First-principles data

SnAgBa₂ [P2₁/m]; r²SCAN; product of resistivity and electron mean free path along the least favourable axis: 71.0 ×10⁻¹⁶ Ω m²
Al₅GaTi₂ [Pbam]; r²SCAN; absolute value of the nuclear quadrupole coupling constant of gallium: 20.5 MHz; highest Ga NQR frequency: 10.3 MHz
TaGdO₄ [Cmc2₁]; r²SCAN; bulk/shear modulus ratio: 1.64; P-wave velocity VP: 5.06 km s⁻¹; shear-wave speed cs: 2.94 km s⁻¹; average acoustic velocity: 3.26 km s⁻¹; T_Debye: 410 K; κ_min: 1.1 W m-1 K-1
CuPt₆Pd [P4/mmm]; r²SCAN; lightness (L*): 89; colour parameter a*: 0.00; b*: 4; C*ab: 4
ZrMn₂F₈ [C2/m]; r²SCAN+U; absolute value of the nuclear quadrupole coupling constant of zirconium: 30.4 MHz; highest Zr NQR frequency: 8.99 MHz
1:2 ordered perovskite Ta₂MgBa₃O₉; r²SCAN; conduction-band effective mass: 0.93 m_e
TeS₂O₈ [C2/m]; r²SCAN+rVV10 shifted to the HSE06 gap; direct absorption edge (α = 1 μm⁻¹): 3.22 eV; calculated absorption edge offset above Eg: 0.12 eV; direct absorption edge (α = 10 μm⁻¹): 3.98 eV; coefficient of direct absorption for 589 nm light: 0.00 per μm; maximum theoretical PV efficiency for a 0.5-micrometer-thick absorber (direct absorption only): 2.6 %
Ga₂Zn₂Ba₃ [C2/m]; r²SCAN; stiffness matrix element C44: 5.6 GPa; stiffness matrix element C55: 8.1 GPa; stiffness matrix element C66: 9.2 GPa; stiffness matrix element C15: 8.2 GPa; stiffness matrix element C25: 0.9 GPa; stiffness matrix element C35: 5.1 GPa